Computed values

compound & symmetry & functional & remark & result \\
\hline
TiMnCu₄Ga₂ & P4/mmm, #123 & r²SCAN & - & local magnetic moment on Ti 0.11 Bohr magnetons; local magnetic moment on Mn 3.85 Bohr magnetons \\
Sc₂Zr₃Fe₂ & C2/m, #12 & r²SCAN & - & Néel temperature 358 K; mean-field transition temperature TMF 494 K; Weiss temperature θW 81 K; spin wave (SW) bandwidth WSW 231 meV; speed of the fastest magnons 56 km/s; slowest spin-wave velocity vsw 31 km/s \\
SrPtZn & P4/nmm, #129 & r²SCAN & - & optical absorption per unit volume of a small spherical particle in water between 400 and 700 nm 19 μm²/μm³; optical absorption per unit volume of a small spherical particle in water between 700 and 1350 nm 4.9 μm²/μm³ \\
TlSrIO₆ & P3̄1c, #163 & r²SCAN & - & average electron effective mass 0.45 m0 \\
Nb₅V₅Si₆ & Pm, #6 & r²SCAN & - & saturation magnetization 0.066 T; spin polarization ratio at the Fermi level 8 % \\
C₁₅H₉Br₃N₂O₄S & P1̄, #2 & r²SCAN+rVV10 & - & computed Eg 2.7 eV \\
Fr₂NaMoCl₆ & Fm3̄m, #225 & r²SCAN+U+rVV10 & - & unsigned quadrupole coupling constant (QCC) of Cl 22.5 MHz; highest-frequency Cl NQR line 11.2 MHz \\
RaAg₂SiS₄ & I222, #23 & r²SCAN + SOC & - & spin splitting of the valence band 0.00 meV; α (VB spin splitting) 0.05 eV Å; spin-splitting energy ΔE (CB) 0.00 meV \\
K₃Nb₂S₁₁ & C2/c, #15 & r²SCAN+rVV10 & - & E_hull 3 meV per atom; atomisation energy per atom 4.13 eV per atom; crystal density 2.63 g/cm³ \\
ZrCoGe₃ & Pbcm, #57 & r²SCAN & - & density of states at the Fermi level 0.43 per eV per atom \\
Ba₂SmCu₃O₆ & P4/mmm, #123 & HSE & 4f moments left out & size of the largest magnetic moment inside any copper atomic sphere 0.67 Bohr magnetons \\
Na₂SbO(OH)₅ & P1̄, #2 & r²SCAN + SOC & - & spin splitting of the valence band 0.00 meV; α (VB spin splitting) 0.00 eV Å; spin-splitting energy ΔE (CB) 0.00 meV; conduction band spin splitting parameter αc 0.00 eV Å \\
Li₄PbTiO₆ & C2, #5 & r²SCAN & - & electron effective mass along b 0.68 m0; me* (5° from [100]) 0.74 m0; electron effective mass me* at 5° from the (001) normal 15 m0 \\
Tl2TcCl6 & Fm-3m & r²SCAN+rVV10 shifted to the HSE06 gap & - & direct absorption onset at α = 10 μm⁻¹ 3.18 eV; coefficient of direct absorption for 589 nm light 0.00 per μm; ideal PCE at 0.5 μm absorber thickness (direct transitions only) 2.7 % \\
Tl3U3TiS8 & R-3m & r²SCAN+rVV10 & - & electronic density of states N(EF) with SO coupling 0.35 per eV per atom \\
YMgPd₄ & F4̄3m, #216 & r²SCAN & - & atomic volume 18 Å^3/atom \\
TiTaGeC & P6₃mc, #186 & r²SCAN & - & number of electrons in occupied 3d states per Ti atom 2.9; band center ε_3d − EF of occupied Ti states -2.91 eV; number of electrons in occupied 5d states per Ta atom 3.9; band center ε_5d − EF of occupied Ta states -3.78 eV; number of electrons in occupied 4s states per Ge atom 1.4; band center ε_4s − EF of occupied Ge states -9.13 eV \\
fluoro-tremolite Ca₂Mg₅Si₈O₂₂F₂ & - & r²SCAN & - & density of states effective mass for electrons 0.48 m0; electron effective density of states (Nc) at room temperature 8.3e+18 cm^-3; energy separation to the next conduction band 1.51 eV; hole effective mass 4.4 m0; valence band DOS mass 6.3 m0; valence band effective density of states Nv at room temperature 4e+20 cm^-3 \\
Na5CeO5 & C2/m & r²SCAN & - & mean Bader atomic volume of sodium 9.0 Å3; mean Bader atomic volume of cerium 15.7 Å3; mean Bader atomic volume of oxygen 19.0 Å3 \\
Zn2NiV3O8 & C2 & r²SCAN+U & - & average net Bader charge per Zn atom 1.35 e; average net Bader charge per Ni atom 1.31 e; average net Bader charge per V atom 2.03 e; average net Bader charge per O atom -1.26 e \\
Y₃Rh₄As₄ & Immm, #71 & r²SCAN & - & density of states at the Fermi level 0.38 per eV per atom \\
Y₂ScZrSb₄ & P2/m, #10 & r²SCAN+rVV10 & - & Drude plasma energy ħΩ_p 3.61 eV; √⟨v_F²⟩ 6.85 ×10⁵ m/s; electrical resistivity times electron MFP 26.2 ×10⁻¹⁶ Ω m²; ħω_p,min 3.51 eV; maximum plasma frequency 3.69 eV; ρλ along the most favorable axis 25.3 ×10⁻¹⁶ Ω m² \\
RbLiNpBr₆ & P3̄1c, #163 & r²SCAN+U & - & number of electrons in occupied 4p states per Rb atom 6.0; centroid of the occupied Rb 4p PDOS (E_VBM = 0) -9.11 eV; number of electrons in occupied 6d states per Np atom 2.2; number of electrons in occupied 5f states per Np atom 3.8; centroid of the occupied Np 5f PDOS (E_VBM = 0) -0.85 eV; number of electrons in occupied 4p states per Br atom 5.4 \\
Mg5Zr & C2/m & r²SCAN & - & ρλ figure of merit along the worst transport axis 28.0 ×10⁻¹⁶ Ω m² \\
Ba₂AgUO₆ & C2/m, #12 & r²SCAN & - & average net Bader charge per Ag atom 0.98 e; average net Bader charge per Ba atom 1.61 e; average net Bader charge per U atom 2.89 e; average net Bader charge per O atom -1.18 e \\
KRa₂BiO₅ & Immm, #71 & r²SCAN & - & enthalpy of formation -1.9 eV per atom \\
La₃YRh₈ & R3m, #160 & r²SCAN & - & average net Bader charge per La atom 1.35 e; average net Bader charge per Y atom 1.67 e; average net Bader charge per Rh atom -0.72 e \\
K₂BiInO₄ & P2/m, #10 & r²SCAN shifted to the HSE06 gap + SOC & - & computed absorption onset energy minus bandgap 0.74 eV; direct absorption onset at α = 10 μm⁻¹ 3.47 eV; coefficient of direct absorption for 589 nm light 0.00 per μm; ideal PCE at 0.5 μm absorber thickness (direct transitions only) 2.5 % \\
Li₂NiP₂ & P4/mbm, #127 & r²SCAN & - & optical absorption per unit volume of a small spherical particle in water between 400 and 700 nm 5.8 μm²/μm³; optical absorption per unit volume of a small spherical particle in water between 700 and 1350 nm 12 μm²/μm³ \\
CaPd₆Ga₄ & P6̄m2, #187 & r²SCAN & - & reflectivity for light of wavelength 450 nm 52 %; reflectivity for light of wavelength 550 nm 52 %; reflectivity for light of wavelength 633 nm 59 %; reflectivity for light of wavelength 650 nm 61 % \\
HoGa3 & R-3m & r²SCAN & - & reflectivity for light of wavelength 450 nm 69 %; reflectivity for light of wavelength 550 nm 70 %; reflectivity for light of wavelength 633 nm 72 %; reflectivity for light of wavelength 650 nm 72 % \\
La₄GeTe₃ & Cmmm, #65 & r²SCAN+rVV10 & - & number of electrons in occupied 5d states per La atom 2.1; number of electrons in occupied 4f states per La atom 0.2; band center ε_4f − EF of occupied La states -2.02 eV; number of electrons in occupied 4s states per Ge atom 1.4; band center ε_4s − EF of occupied Ge states -7.76 eV; number of electrons in occupied 4p states per Ge atom 3.1 \\